1. 3C-SiC in F-43m, no. 216, vanadium substituting for C, charge +1, 2 unpaired electrons, V relaxed off the site, like an interstitial beside a vacancy, no free-carrier scattering, 1e20 defects/cm³: PBEsol (partly with r2SCAN force constants) + T-matrix and Boltzmann transport (remark: the same calculation in r2SCAN missed its lab check on dopants that give free carriers; the defect's scattering is probably a little low; leaves out scattering by the defect's spin or reorientation; may not be converged in the phonon mesh; sensitive to a small gap between the defect's levels) loss of lattice thermal conductivity (LTC) at room temperature 70 %, additional thermal resistivity at room temperature 4.8 m K/kW
2. gas-phase reaction of Al(CH3)3 with (CH3)2NNH2 to form Al(CH3N(CH3)NH)(CH3)2 by proton transfer and CH4 elimination: ωB97M-V//ωB97X-D3(BJ) (remark: this method missed its lab check on activation energies) enthalpy of activation at 298 K (singlet pathway, from separated reactants) 10.9 kJ mol⁻¹
3. In-Ga-Zn oxide (amorphous, 10:1:1 metal atomic ratio), O atom (of a hydroxyl; neighbours In at 2.30 Å (which has 6 O), In at 2.31 Å (6 O); H at 0.975 Å; 0.98 Å from the defect) at interstitial H (charge -1; as a hydroxyl; nearest metals In at 2.7 Å, In at 2.8 Å, Zn at 2.9 Å, In at 3.2 Å and In at 3.3 Å): LAK ΔSCF on r2SCAN geometries (remark: a learned potential made the glass; it may ionize in a larger cell; metals trap two of the electrons, and in HSE06 such forms are almost never as stable as charge +1; without the cell's charged background, about 0.2 eV higher per unit of positive charge) core-electron binding energy shift ΔCEBE of O 1s from the O mean in the defect-free film 1.01 eV
4. CdTe (F-43m) with As on 1.56% of the Te sites (2.3×10²⁰ cm⁻³), periodic array of neutral dopants, at the undoped r2SCAN+rVV10 lattice, no spin-orbit coupling: r2SCAN (remark: not checked against measurements) E_F depth below E_V (undoped host in the RBA, same hole density p) 0.081 eV, DOS at the Fermi level in the rigid-band approximation (undoped host, same hole density) 4.3e+21 per eV per cm³
5. SiH2(NEt2)2 adsorbed on Si0.5Ge0.5(100), with OH on each dimer's Si and H on its Ge, on alternate sides of the row, coverage 0.41 per nm², intact: ωB97M-V//r2SCAN+rVV10 (remark: not checked against measurements; one random arrangement of the alloy) binding energy to the surface (negative if bound) -0.90 eV
6. interstitial O near the interface of amorphous ZrO2 on amorphous Al2O3, 5.3 Å into the amorphous ZrO2 from interface 1, bonded to 1 O + 2 Zr at charge +2, bonded to 3 Zr at charge -2: HSE06 (remark: one site in one model; a metastable level; not converged with the cell's size; its depth differs with its charge; this method missed its lab check; includes rebonding) ΔQ between the relaxed geometries of charge states 0 and -1 24.2 amu^½ Å
7. aluminum nitride AlN, Si_Al-Ca_Al associate, charge +1, spin 1/2, about C1 symmetry, nucleus: Al with 4 N at 1.86 to 1.94 Å, 1.94 Å from the atom with the most spin: r2SCAN on HSE06 geometries (remark: the isotropic part lacks core polarization) ²⁷Al isotropic hyperfine coupling constant -21.1 MHz, axial part b of the aluminum-27 hyperfine interaction (A∥ = A_iso + 2b) 0.72 MHz
8. oxygen vacancy in amorphous indium–hafnium oxide (In:Hf atomic ratio 5:1), Fermi level at the conduction band minimum, against ½O2: HSE06 (relaxed in HSE06) (remark: a learned potential made the glass; not checked against measurements) standard deviation of the formation energy over sites, charge state +2 0.53 eV
9. reaction Ru(acac)2(CO)2* + O* → Ru(CH3C(O)CHC(CH2)O)(acac)(CO)2* + OH* on Ru(10-11), acac: acetylacetonate: harmonic transition-state theory on RPBE//rev-vdW-DF2 log10 of the forward rate constant in s⁻¹ at 200 °C, per site at unit coverages 1.3, log10 of the forward rate constant in s⁻¹ at 300 °C, per site at unit coverages 3.3, log10 of the forward rate constant in s⁻¹ at 400 °C, per site at unit coverages 4.8, common logarithm of the rate constant of the back reaction in s⁻¹ per site, at 300 °C and unit coverages -4.4
10. the gas-phase ligand exchange NiCl2 + AlI3 → NiClI + AlClI2: ωB97X-D3(BJ) r(Ni–Cl) of the reacting bond in the first reactant 2.07 angstrom, first-reactant Mayer bond order for the Ni–Cl bond that undergoes reaction 1.15, Hirshfeld charge of Ni in the first reactant 0.41 e, separation between the Al and I atoms of the second reactant's reacting bond 2.43 angstrom, MBO of the reacting Al–I bond in reactant 2 1.29, Hirshfeld atomic charge q(Al) in the second reactant 0.35 e
11. Si dangling bond with three Si back-bonds in the near-interface region of Si(001) covered by SiO2, 0.7 Å into the Si from interface 2, total charge 0, reaction: Si-H + H2O → Si-OH + H2: HSE06 + transition-state theory with a kT/h prefactor (remark: one path at one site in one model; not checked against measurements) log10(k_f/s⁻¹) with zero-point energy correction at 125 °C -6.5, log10(k_f/s⁻¹) with zero-point energy correction at 400 °C 1.6, common logarithm of the zero-point-corrected back-reaction rate in s⁻¹ at 125 °C -10.3, common logarithm of the zero-point-corrected back-reaction rate in s⁻¹ at 400 °C -0.6
12. cyclo[C(CHCH2)CCHCHCH]* → cyclo[C(CHCH2)CCCHCH]* + H* on the Al-terminated (100) surface of NiAl: harmonic transition-state theory on RPBE//rev-vdW-DF2 log10(k_f/s⁻¹) at 200 °C 0.9, log10(k_f/s⁻¹) at 300 °C 3.1, log10(k_f/s⁻¹) at 400 °C 4.6, common logarithm of the rate constant of the back reaction in s⁻¹ per site, at 300 °C and unit coverages 2.7